DFT results

compound & case & functional & remark & log10[k(100 °C)/s⁻¹], starting from the adsorbed state & log10[k(200 °C)/s⁻¹], starting from the adsorbed state & log10[k(300 °C)/s⁻¹], starting from the adsorbed state & log10[k(400 °C)/s⁻¹], starting from the adsorbed state \\
\hline
silanol-terminated SiO$_2$(101) in the α-cristobalite structure, α$_{OH}$ = 4.9 OH/nm² (single silanols only) & reaction In-O-H* + HfCl4 → In-O-HfCl3* + HCl (next cycle's ligand exchange; following O-H* + InMe3 → O-InMe2* + CH4 and then O-InMe2* + H2O → O-InMe(OH)* + CH4 and then O-InMe(OH)* + H2O → O-In(OH)2* + CH4; the grafted In is bonded to one O and one OH of the surface), 1.63 nm² cell & transition-state theory on RPBE//r²SCAN+rVV10 & r2SCAN+rVV10 missed its lab check on barriers; the products lie above the transition state & -0.7 & 2.3 & 4.3 & 5.7 \\
Ge(111), with one H on each top Ge atom & reaction Ge-H* + Hf(NMe2)4 → Ge-Hf(NMe2)3* + HNMe2 (ligand exchange on a hydrogen-ended surface), 1.25 nm² cell & transition-state theory on rev-vdW-DF2//r²SCAN+rVV10 & not checked against measurements & 8.5 & 9.3 & 9.8 & 10.1 \\